First-principles data

formula & case & functional & remark & ¹⁷O quadrupole coupling C_Q (eQV_zz/h) [MHz] \\
\hline
amorphous InGaZnO$_{4}$ with a low mass density of 5.53 g cm⁻³ & O atom (bonded to 1 Ga and 3 Zn; 2.65 Å from the defect) at interstitial H (charge -1; as H on metal; nearest metals Zn at 1.8 Å, In at 1.9 Å, Ga at 2.6 Å, Zn at 2.7 Å and Ga at 3.4 Å) & HSE06 on r2SCAN geometries & such values missed their lab check; a learned potential made the glass; usually not the lowest form at this charge; the sign means little, as η is near 1 & 1.59 \\